Computed values

Crystal  Space group  Case  Theory  Remark  net p-electron spin within the atom's projector augmented-wave sphere [electrons]
wurtzite AlN  P63mc  B on Al's site next to interstitial N, charge +2, spin 1/2, about Cs symmetry, nucleus: N with 1 B at 1.47 Å and 3 Al at 1.91 to 2.05 Å, 2.38 Å from the atom with the most spin, mean of 2 alike  HSE06  -  0.020
monoclinic zirconia  -  point defect Mn_Zr, charge -2, spin 5/2, about C1 symmetry, nucleus: O with 3 Zr at 2.11 to 2.20 Å and 1 Mn at 2.23 Å, 2.23 Å from the atom with the most spin, mean of 2 alike  HSE06  -  0.013
tetragonal strontium titanate  I4/mcm, #140  vanadium replacing Ti, charge -1, spin 1, about C1 symmetry, nucleus: O with 1 Ti at 1.84 Å, 1 V at 2.03 Å and 2 Sr at 2.67 to 2.69 Å, 2.03 Å from the atom with the most spin  HSE06  some of the distortion may be the host's own  -0.003
hafnon (hafnium silicate)  -  (H_i–Y_Hf) defect complex, charge +1, spin 1/2, about C1 symmetry, nucleus: O with 1 Si at 1.60 Å, 1 Hf at 2.17 Å and 1 Y at 2.33 Å, 2.55 Å from the atom with the most spin  HSE06  -  0.040
ordered Hf0.5Zr0.5O2  Pc, #7  (Y_Zr–Sc_Hf) defect complex, polar orthorhombic phase, Hf and Zr in alternate (001) planes, charge -1, spin 1/2, about C1 symmetry, nucleus: O with 1 Sc at 2.12 Å, 1 Hf at 2.17 Å and 1 Y at 2.37 Å, with the most spin  HSE06  this charge is never the stable one  0.630
h-BN  P63/mmc  B on N's site next to O on N's site, at the measured lattice, charge 0, spin 1/2, about C1 symmetry, nucleus: N with 3 B at 1.44 to 1.45 Å, 3.27 Å from the atom with the most spin, the lower in isotropic coupling's size of 2 such  HSE06  -  0.008
beta-silicon nitride  P63/m, #176  (Ge_Si–B_Si) defect complex, charge 0, spin 1/2, about Cs symmetry, nucleus: N with 1 B at 1.58 Å and 2 Si at 1.73 Å, 2.59 Å from the atom with the most spin, mean of 2 alike  HSE06  -  0.020
monoclinic hafnium oxide  -  (Cu_i–Zr_Hf) defect complex, charge 0, spin 1/2, about C1 symmetry, nucleus: O with 3 Hf at 2.10 to 2.29 Å, 1 Cu at 2.19 Å and 1 Zr at 2.24 Å, 2.24 Å from the atom with the most spin  HSE06  this charge is never the stable one  0.043